Task: estimate the GGA-PBEsol result for hexagonal Ca$_2$Cu$_2$AsSb in No. 187 (ε$_{biax}$ = -2.4% in the (10$\bar{1}$0) plane) (remark: without LO-TO splitting).
Answer: highest-frequency Γ mode without LO–TO splitting 252 1/cm

Task: estimate the PET-MAD-S 1.6 (machine-learned potential) result for Ra2AuInO4 in P4/mmm (+0.75% biaxial strain in the (110) plane) (remark: without LO-TO splitting).
Answer: highest-frequency Γ mode without LO–TO splitting 573 1/cm

Task: estimate the r²SCAN+D3(BJ) result for tetragonal NaLaHfO$_4$ in No. 129 (same cell size and shape as NaLaTiO$_4$) (remark: without LO-TO splitting).
Answer: highest-frequency Γ mode without LO–TO splitting 895 1/cm

Task: estimate the HSE result for triclinic MgGa$_2$S$_3$Se in No. 1 (remark: without LO-TO splitting).
Answer: highest-frequency Γ mode without LO–TO splitting 359 1/cm